r2SCAN+rVV10 run on unsupported 6-cation-layer Hf0.5Zr0.5O2 (101) slab cleaved from the tetragonal P42/nmc phase, indexed on a 3.6 × 3.6 × 5.2 Å cell, Hf and Zr in alternate planes, with 2 H2O taken up on each face, doped with 2 N for O and 1 O vacancy per 45 Å² cell, dopants in the outermost cation layer at the face with the higher vacuum level before doping (remark: not checked against measurements) finished: mean number of cations bound to NH2 = 1.5, mean bond length of NH2 = 2.19 Å, mean Bader charge of NH2 = -0.61 e, minimum distance between N and the oxygen vacancy = 1.50 angstrom, shortest interatomic distance d(N–N) = 2.98 angstrom, shortest distance from O vacancy to N = 3.17 Å